First-principles data

Task: estimate the r2SCAN with HSE06 band edges result for the nickel self-interstitial (Ni_i) in rhombohedral Ca4 Ni1 O6 in R-3c (remark: further charges may be stable).
Answer: donor ionization energy (0/+) 0.49 eV

Q: What does r2SCAN+rVV10 give for Os-189 Mossbauer data on monoclinic Cl6 I1 Os1 in C2/m?
A: The osmium nuclear quadrupole coupling e²Qq is 19.33 mm/s, the Vzz at the Os nucleus is 27.1 ×10²¹ V/m² and the asymmetry parameter of the electric field gradient at Os is 0.02.

Q: What does r2SCAN+SOC give for electron carriers in monoclinic Re4 Si7 in Cm (remark: The undoped crystal's own electrons and holes change the coefficient by 10 μV/K or more up to 10²⁰ per cm³ at 300 K, up to 10²⁰ at 600 K and up to 10²⁰ at 900 K, and the second set's often at heavier doping and lower temperature too. Those values, of which some even have their sign reversed, hang on the overlap, and on giving electrons and holes the same relaxation time. HSE06 gives these bands a gap of 0.25 eV)?
A: The thermoelectric power (TEP) at 600 K with doping of 1e+19 per cubic centimetre is -9 μV K⁻¹.

Task: estimate the DFT-r2SCAN result for hexagonal Au3 Pt2 Sc3 in P-62m.
Answer: Vzz at the Au nucleus 30.4 ×10²¹ V/m², asymmetry parameter of the electric field gradient at Au 0.06, Au quadrupolar coupling constant CQ (absolute value) 402 MHz and Au NQR frequency ν_NQR (highest line) 201 MHz

Q: What does DFT-r2SCAN give for Au-197 Mossbauer data on tetragonal Au1 Mg5 Zn4 in P4/mmm?
A: The gold quadrupole splitting Δ is -0.28 mm/s, the Vzz at the Au nucleus is -2.68 ×10²¹ V/m² and the asymmetry parameter of the electric field gradient at Au is 0.00.

Q: What does r2SCAN+rVV10 with HSE06 band edges give for single-layer BiOI/Ti(0001) (remark: this method failed a lab check: a barrier's change between two contacts, against spectra)?
A: The barrier height ΦBn is -0.721 eV.

Q: What does r2SCAN with HSE06 band edges give for Nb vacancy in Sr4AlNbO8 in P21/c (in the growth that favours it most) (remark: further charges may be stable)?
A: The E_form at the VBM (q = +1) is 3.29 eV, the E_form at the VBM (q = 0) is 4.35 eV, the E_form at the VBM (q = -1) is 5.66 eV, the E_form at the VBM (q = -2) is 8.13 eV, the E_form at the VBM (q = -3) is 10.29 eV and the E_form at the VBM (q = -4) is 12.68 eV.

Task: estimate the DFT-r2SCAN result for tetragonal Au2 Sr1 Y1 in P4/mmm.
Answer: Vzz at the Au nucleus -5.02 ×10²¹ V/m², asymmetry parameter of the electric field gradient at Au 0.00, Au quadrupolar coupling constant CQ (absolute value) 66.4 MHz and Au NQR frequency ν_NQR (highest line) 33.2 MHz

Task: estimate the r2SCAN+SOC result for MnAu3Ga in Cmcm.
Answer: MAE per unit volume 0.12 MJ/m³ and magnetocrystalline anisotropy (MCA) 0.064 meV per magnetic atom

Q: What does r2SCAN+rVV10 and r2SCAN give for orthorhombic Cl1 I1 Sn1 in Pnma?
A: The e⁻ polaron eff. mass is 1.4 m₀.

Task: estimate the DFT-r2SCAN result for RbFeOsP2 in I-4m2.
Answer: Vzz at the Os nucleus 13.9 ×10²¹ V/m², asymmetry parameter of the electric field gradient at Os 0.00, Os quadrupolar coupling constant CQ (absolute value) 288 MHz and Os NQR frequency ν_NQR (highest line) 144 MHz

Q: What does HSE06+SOC give for p-type carriers in γ-B?
A: The thermoelectric power (TEP) at 600 K with doping of 1e+18 per cubic centimetre is 668 μV K⁻¹, the thermoelectric power (TEP) at 600 K with doping of 1e+19 per cubic centimetre is 470 μV K⁻¹, the thermoelectric power (TEP) at 600 K with doping of 1e+20 per cubic centimetre is 276 μV K⁻¹ and the thermoelectric power (TEP) at 600 K with doping of 1e+21 per cubic centimetre is 121 μV K⁻¹.